Compound, Symmetry, Functional, Remark, Result
Mn5(SO3)2(SO4)(OH)4·2H2O, No. 11, r²SCAN+U, -, average Mn Bader charge 1.59 e; average H Bader charge 0.62 e; average S Bader charge 3.10 e; average O Bader charge -1.39 e
Cr4GeSiC2, No. 187, DFT-r2SCAN, -, elastic shear modulus 83.4 GPa; elastic modulus 208 GPa; Poisson ratio 0.25; crystal density 6.11 g/cm^3; bulk modulus under hydrostatic loading 136 GPa; universal anisotropy factor A_U 0.35
UHo2O6, No. 71, DFT-r2SCAN, -, m_h* along a 1.0 m₀; effective hole mass parallel to b 1.7 m₀; c-axis hole effective mass 2.0 m₀
PtPd9Nb2, No. 123, DFT-r2SCAN, -, N_4d(E_F) of Nb in states/(eV·Nb atom) 0.59; N_4d(E_F) of Pd in states/(eV·Pd atom) 0.16; N_5d(E_F) of Pt in states/(eV·Pt atom) 0.69
Pt2Pd7CaSr2, No. 166, DFT-r2SCAN, -, absolute value of the nuclear quadrupole coupling constant of calcium 3.93 MHz; highest zero-field quadrupole resonance frequency of the Ca nuclei 0.843 MHz
La3Ir2Si4, C2/m, DFT-r2SCAN, -, "silicon 3p occupation number per atom 2.9; silicon 3p band centre (filled states only, Fermi level at zero) -3.12 eV"
Ru3HfSc2Ge3, No. 38, DFT-r2SCAN, -, EFG tensor eigenvalue V_zz for Sc -1.17 ×10²¹ V/m²; EFG asymmetry parameter η at the Sc site 0.53; absolute value of the nuclear quadrupole coupling constant of scandium 6.22 MHz; highest zero-field quadrupole resonance frequency of the Sc nuclei 1.29 MHz; EFG tensor eigenvalue V_zz for Hf -6.61 ×10²¹ V/m²; EFG asymmetry parameter η at the Hf site 0.37
IrRhNiZr, No. 47, DFT-r2SCAN, "metallic, and in good metals electrons carry most of the heat", electronic contribution to the thermal conductivity at 300 K (Wiedemann–Franz law) 48 W/m·K; B/G ratio 2.00; longitudinal wave speed c_L 5.43 km s⁻¹; speed of sound (transverse waves) 2.97 km s⁻¹; average sound velocity 3.31 km s⁻¹; Θ_D 404 K; minimum phonon thermal conductivity 1.1 W/m·K
HoHP4O12, No. 14, DFT-r2SCAN, -, B/G ratio 1.23; longitudinal wave speed c_L 4.80 km s⁻¹; speed of sound (transverse waves) 3.00 km s⁻¹; average sound velocity 3.30 km s⁻¹; Θ_D 421 K; minimum phonon thermal conductivity 1.1 W/m·K
CsFe2SnCl8, C2/m, r²SCAN+U+rVV10, -, N_3d(E_F) of Fe in states/(eV·Fe atom) 3.13; N_5s(E_F) of Sn in states/(eV·Sn atom) 0.039; N_5p(E_F) of Sn in states/(eV·Sn atom) 0.083; N_3p(E_F) of Cl in states/(eV·Cl atom) 0.19
W4Nb2Si5, No. 72, DFT-r2SCAN, -, L* 76; color coordinate a* 0.00; CIELAB yellow-blue coordinate b* 4; C* 4
NpYb2O6, No. 136, r²SCAN+U, -, E above hull 6 meV per atom; crystal density 8.86 g/cm^3
Y3N2S, No. 194, DFT-r2SCAN, -, interband ε_2 at 3 eV 0.96; interband ε_2 at 5 eV 5.5
Pd3GeBi2, No. 36, DFT-r2SCAN, -, L* 83; color coordinate a* -1; CIELAB yellow-blue coordinate b* 2; C* 2
Al8Ir2Fe, No. 71, DFT-r2SCAN, -, ΔE_f -0.57 eV per atom
FrTaF6, R-3, DFT-r2SCAN, -, in-plane (ab) hole effective mass 16 m₀; c-axis hole effective mass 23 m₀